Calculated properties

GeBi2S2Te2 [Imm2, no. 44] by PBE -> ΔH_f -0.13 eV per atom
KY2CuS4 [Cmcm, no. 63], +1% biaxial strain in the (001) plane by PBEsol -> harmonic average of the effective mass of holes over crystal directions 0.640 m0, strain energy 1.592 meV/atom, mean in-plane stress (negative in compression) 1.148 GPa
ordered Hf0.5Ti0.5S2 [P-3m1, no. 164], +2% biaxial strain in the (0001) plane by r²SCAN+D3(BJ) -> strain energy 8.522 meV/atom, mean in-plane stress (negative in compression) 3.359 GPa
antifluorite Li2S [Fm-3m], +2% biaxial strain in the (001) plane, other dimensions held by CHGNet 0.3.0+D3(BJ) (machine-learned potential) -> strain energy 3.759 meV/atom, mean in-plane stress (negative in compression) 1.793 GPa
In3GaAl2N6 [P3m1, no. 156], P3m1 order with 0% unlike pairs by PBEsol -> configurational energy relative to the ordered P3m1 structure containing 25% unlike pairs -2.331 meV/atom
Ta2NbN3 [Cm], -1.6% biaxial strain in the (001) plane by PBE -> a 7.602 Å, cell length b 2.907 Å, unit-cell parameter c 5.929 Å, mass density 12.86 g/cm3, mean distance to the closest neighbouring atom 2.201 Å, shortest bond length from Ta to its first coordination sphere 2.197 Å
TiTaRuCu [F-43m, no. 216], at 6 GPa by MACE-MPA-0 (machine-learned potential) -> min. optical phonon freq. at Γ (imag. as negative) 119.1 1/cm
ordered In1.5Al0.5O3 [R3, no. 146], +2.4% biaxial strain in the (0001) plane, other dimensions held by PBE -> mean distance to the closest neighbouring atom 2.053 Å, shortest bond length from O to its first coordination sphere 1.971 Å, longest O–neighbour distance in the first coordination sphere 2.355 Å
MgGeO2 [Cmc21] by rev-vdW-DF2 -> mass density 4.445 g/cm3, mean distance to the closest neighbouring atom 1.943 Å, a 4.292 Å, cell length b 4.511 Å, unit-cell parameter c 9.954 Å, average distance from the Mg site to its 4 nearest neighbors 2.119 Å
BaGa2As2 [P21/c], at 3 GPa by HSE03 -> calculated minimum vertical band gap 1.726 eV
HfZrCl8 [P2] by PBE+D3(BJ) -> a 6.209 Å, cell length b 7.430 Å, unit-cell parameter c 6.345 Å, mass density 3.312 g/cm3, mean distance to the closest neighbouring atom 2.389 Å, angle β between the conventional lattice vectors a and c 108.6 deg
ordered CdTe0.75Se0.25 [Pm-3m, no. 221] by PBEsol -> ΔH_f -0.29 eV per atom
Al4Sb3P [P-43m], +2% uniaxial strain along [111] by PBE+D3 -> calculated minimum vertical band gap 0.898 eV
PtCuAl [F-43m, no. 216] by PBEsol -> a 5.684 Å, mass density 10.33 g/cm3, mean distance to the closest neighbouring atom 2.461 Å
CuAu-ordered Ga0.5Al0.5As, -2% biaxial strain in the (001) plane by PBEsol -> strain energy 6.640 meV/atom, mean in-plane stress (negative in compression) -2.359 GPa
ordered Ba0.5Sr0.5HfO3 [P4/mmm, no. 123], +2% biaxial strain in the (100) plane by SevenNet-0 (machine-learned potential) -> strain energy 11.95 meV/atom, mean in-plane stress (negative in compression) 6.130 GPa